Computed values

crystal & space group & experiment & theory & remark & formation energy per atom [eV atom⁻¹] \\
\hline
ordered In$_2$S$_{1.5}$Te$_{1.5}$ & C2/m & - & PET-OMAD-S (machine-learned potential) & doubtful: it includes the strain energy of another functional's geometry & -0.34 \\
ZrNbC & P2/m & - & SCAN & doubtful: it includes the strain energy of another functional's geometry & -0.63 \\
ordered CdIn$_{0.5}$Ga$_{0.5}$AlO$_4$ & Pm & - & MACE-MPA-0 (machine-learned potential) & - & -2.05 \\
La2PtSi6 & Amm2 & - & GGA-PBEsol & - & -0.59 \\
NiPtAg2Cu4 & P4/mmm & - & GGA-PBEsol & - & 0.05 \\
AlVC$_2$ & R3m & - & revPBE & - & 0.09 \\
KLaSn2O6 & P4/mmm & - & GGA-PBE & doubtful: it includes the strain energy of another functional's geometry & -2.05 \\
W3O5Se4 & Amm2 & - & rSCAN & doubtful: it includes the strain energy of another functional's geometry & -1.14 \\
ErCo4Si & P-6m2 & - & MACE-MPA-0 (machine-learned potential) & - & -0.38 \\
h-BN & P6$_3$/mmc & formation enthalpy -254.4 kJ/mol (hexagonal, 298 K) & DFT-LDA & - & -1.57 \\
Sn$_3$SSe$_5$ & P3m1 & - & rev-vdW-DF2 & - & -0.36 \\
Hf$_3$WO$_8$ & P1 & - & r2SCAN+rVV10 & doubtful: it includes the strain energy of another functional's geometry & -3.36 \\